DFT results

alpha-Al2O3 (R-3c), C on Al's site next to F on O's site, charge +3, spin 1/2, about C1 symmetry, nucleus: O with 4 Al at 1.87 to 2.06 Å, 2.43 Å from the atom with the most spin
functional: r²SCAN on HSE06 geometries
remark: the sign means little, as η is near 1
quadrupole coupling eQVzz/h of ¹⁷O: 1.26 MHz